DFT results

orthorhombic GeS in Pnma, no. 62 by rev-vdW-DF2 → structural energy difference relative to the Cmcm form -39.99 meV atom⁻¹
rock-salt PbSe, initial structure: rock salt by r²SCAN+rVV10+SOC → structural energy difference relative to the Cmcm form -25.17 meV atom⁻¹